Ba8Mg2Ag (C2/m) | r2SCAN | elastic constant (C11): 19.2 GPa | elastic constant (C12): 8.5 GPa | elastic constant (C13): 8.0 GPa | elastic constant (C22): 20.1 GPa | elastic constant (C23): 7.4 GPa | elastic constant (C33): 21.1 GPa
Rh1 Sb1 Sr1 (No. 14) | r2SCAN+rVV10 | elastic constant (C44): 30.2 GPa | elastic constant (C55): 20.1 GPa | elastic constant (C66): 26.3 GPa | elastic constant (C15): -2.1 GPa | elastic constant (C25): -1.6 GPa | elastic constant (C35): -6.7 GPa
Au4 Lu1 (No. 87) | r2SCAN | elastic constant (C16): -5.3 GPa
B2 Fe1 O4 (No. 2) | r2SCAN+U | elastic constant (C11): 443 GPa | elastic constant (C12): 114 GPa | elastic constant (C13): 133 GPa | elastic constant (C22): 283 GPa | elastic constant (C23): 117 GPa | elastic constant (C33): 232 GPa
Fe1 Ir2 Rh5 (No. 139) | r2SCAN | elastic constant (C11): 449 GPa | elastic constant (C12): 210 GPa | elastic constant (C13): 195 GPa | elastic constant (C33): 415 GPa | elastic constant (C44): 191 GPa | elastic constant (C66): 202 GPa
Bi5 O9 Sr1 (No. 1) | r2SCAN+rVV10 | elastic constant (C11): 101 GPa | elastic constant (C12): 68.9 GPa | elastic constant (C13): 25.0 GPa | elastic constant (C22): 122 GPa | elastic constant (C23): 30.5 GPa | elastic constant (C33): 71.3 GPa
B2O3 (P212121) | r2SCAN | elastic constant (C11): 438 GPa | elastic constant (C12): 53.1 GPa | elastic constant (C13): 25.9 GPa | elastic constant (C22): 508 GPa | elastic constant (C23): 83.4 GPa | elastic constant (C33): 352 GPa
Ca10(PO4)6Se (P-3) | r2SCAN | elastic constant (C11): 136 GPa | elastic constant (C12): 49.2 GPa | elastic constant (C13): 66.4 GPa | elastic constant (C33): 177 GPa | elastic constant (C44): 47.5 GPa | elastic constant (C14): -0.8 GPa
TiNbSn (Cmcm) | r2SCAN | elastic constant (C44): 59.7 GPa | elastic constant (C55): 90.4 GPa | elastic constant (C66): 59.9 GPa
Pd3 Pt2 (No. 139) | r2SCAN | elastic constant (C11): 330 GPa | elastic constant (C12): 138 GPa | elastic constant (C13): 184 GPa | elastic constant (C33): 263 GPa | elastic constant (C44): 84.2 GPa | elastic constant (C66): 38.0 GPa
Ni1 P1 V1 (No. 189) | r2SCAN | elastic constant (C11): 323 GPa | elastic constant (C12): 104 GPa | elastic constant (C13): 122 GPa | elastic constant (C33): 275 GPa | elastic constant (C44): 119 GPa
Al1 Co1 Pt1 Zn1 (No. 216) | r2SCAN | elastic constant (C11): 225 GPa | elastic constant (C12): 147 GPa | elastic constant (C44): 108 GPa